* Y₄ZrN₅ [I4/m, #87]: r²SCAN+SOC average DOS within approximately ±0.4 eV of the Fermi level 0.144 states/eV per atom
* FeCo₂Ni₂ [R3m, #160], (112̄0) slab, thickness t = 3.7 Å: DFT-PBEsol average DOS within approximately ±0.2 eV of the Fermi level 1.421 states/eV per atom, maximum spin magnetic moment on a single atom 2.904 Bohr magnetons
* Al₄In₂PSb₅ [Aem2, #39]: BEEF-vdW harmonic mean of the directional hole effective masses 0.149 mₑ
* CoGaB2O6 [R-3], neutral O vacancy, 40-atom cell: DD-PBE0 (remark: doubtful) calculated widest band gap in the vicinity of the Fermi level 1.135 eV
* IrPtGe₂ [P2₁/m, #11], V_Ge× center (6-fold site), supercell size: 32 atoms, reference: pure elements: GAM (remark: doubtful: it includes the strain energy of another functional's geometry) E_form 2.34 eV
* CoBr2 [P-3m1], sheet, 1 layer: r²SCAN+rVV10 ionization potential 6.64 eV
* YAuSi [P-6m2], (11-20) surface, 4.3 Å film: DFT-PBEsol average DOS within approximately ±0.2 eV of the Fermi level 0.978 states/eV per atom
* Ga₄BAs₃Sb₂ [Cm, #8]: DFT (r2SCAN) lattice parameter along the a axis 13.32 Å, b 4.004 Å, length of lattice vector c 9.821 Å
* Pt3Au [Pmmm], neutral Pt vacancy (next to 4 Au and 8 Pt), 32-atom cell, Pt-rich: hybrid DFT (HSE06) (remark: doubtful: it includes the strain energy of another functional's geometry) E_form 0.91 eV
* Sc₆Zn₅Si [Cmmm, #65]: MACE-MPA-0 (machine-learned potential) compression modulus 67 GPa
* Sc2AlN [P63/mmc]: HSEsol average DOS within approximately ±0.4 eV of the Fermi level 0.404 states/eV per atom, G_VRH 89.52 GPa, isotropic Young's modulus in the Voigt–Reuss–Hill (VRH) scheme 215.3 GPa, single-crystal elastic constant C11 240.8 GPa, single-crystal elastic constant C12 63.34 GPa, single-crystal elastic constant C13 56.33 GPa
* YIn₂Sc₃Pd₆ [Immm, #71]: vdW-DF-cx (remark: doubtful: it includes the strain energy of another functional's geometry) ΔH_f -0.82 eV/atom
* Sr₂Ca₆Ir [Fm3̄m, #225]: PET-MAD-S 1.6 (machine-learned potential) average volume per atom 41.6 Å3/atom
* MgGa₂HfO₆ [R3, #146]: hybrid DFT (HSE06) lattice parameter along the a axis 5.128 Å, length of lattice vector c 13.79 Å, mass density 6.952 g/cm3, nearest-neighbor distance averaged over all atoms 1.947 Å, average distance from Ga to its 6 nearest neighbors 2.024 Å
* SrCrMn₂F₈ [Cmmm, #65], (0 1 0) slab, thickness t = 11.1 Å: DFT (r2SCAN) (remark: not the ground state) calculated band gap 1.17 eV
* Ba₃Nb₄O₁₂ [Im3̄m, #229], Hᵢ× center, 38-atom supercell: DFT-PBEsol (remark: doubtful: the k-mesh, or the interpolation on it, may be too coarse) average DOS within approximately ±0.4 eV of the Fermi level 0.198 states/eV per atom
* Pd₄Se [Fdd2, #43]: DFT (r2SCAN) calculated band gap 0.00 eV; vs experiment: Pd4Se (P-421c): band gap 0 eV (a metal, no gap)
* HfZrTi₃N₅ [I4mm, #107]: DFT (r2SCAN) ΔH_f -1.89 eV/atom
* CuF₃ [Im3̄, #204]: HSEsol average DOS within approximately ±0.4 eV of the Fermi level 0.245 states/eV per atom
* Ce₄TeSe₃F₄ [I4mm, #107]: DFT-PBEsol mass density 7.032 g/cm3, nearest-neighbor distance averaged over all atoms 2.687 Å, lattice parameter along the a axis 5.698 Å, length of lattice vector c 14.56 Å, average distance from Te to its 13 nearest neighbors 3.296 Å, average distance from Se to its 13 nearest neighbors 3.266 Å
* WFePt2 [P4/mmm], (110) surface, 3.8 Å film: PBEsol+DMFT maximum dynamically screened moment of a d shell in the paramagnetic state 2.862 Bohr magnetons, maximum equal-time d-shell moment 2.970 Bohr magnetons
* YNi₃Cu₉ [P1̄, #2], Mn_Cu center (next to 10 Cu, 3 Ni and 1 Y), on 1 of 18 sublattice sites: DFT (LDA) average DOS within approximately ±0.4 eV of the Fermi level 0.544 states/eV per atom, spin polarization near E_F -7.77 %, total magnetization of the cell 3.929 Bohr magnetons, maximum spin magnetic moment on a single atom 3.393 Bohr magnetons
* ordered In₁.₅Al₀.₅O₃ [P6̄m2, #187]: evGW@r²SCAN calculated widest band gap in the vicinity of the Fermi level 3.188 eV, calculated energy of the lowest unoccupied state relative to the highest occupied state 3.188 eV
* ZrAl₂Si [I4/mmm, #139], (1 0 0) slab, thickness t = 5.7 Å: hybrid DFT (HSE06) calculated band gap 0.00 eV